Simulation summary

compound & space group & theory & bulk modulus B [GPa] \\
\hline
calcium zirconium nitride (CaZrN₂) & R3̄m, #166 & r2SCAN meta-GGA & 175 \\
quaternary Heusler VFeCoAl & F-43m & r2SCAN meta-GGA & 181 \\
SrY2Te4 & P2/m & r2SCAN+rVV10 & 35 \\
lithium barium phosphide (Li₂BaP₂) & I4/mmm, #139 & r2SCAN+rVV10 & 49 \\
Y2FeAl4Ge2 & I4/mmm & r2SCAN meta-GGA & 92 \\
intermetallic Zr₆CoAl₂ & P6̄2m, #189 & DFT (PBEsol) & 113 \\
iron boride (Fe₅B₂) & C2/c, #15 & r2SCAN meta-GGA & 199 \\
barium zirconium oxide (Ba₂Zr₇O₁₆) & R3̄, #148 & r2SCAN meta-GGA & 187 \\